Q: What does HSE06 give for rhombohedral InAlO<sub>3</sub> [R3c, rhombohedral]?
A: The theoretical band-gap energy is 4.12 eV.

Q: What does r2SCAN+rVV10 give for monoclinic AgScF<sub>4</sub> [P2<sub>1</sub>/c, monoclinic]?
A: The theoretical band-gap energy is 2.69 eV.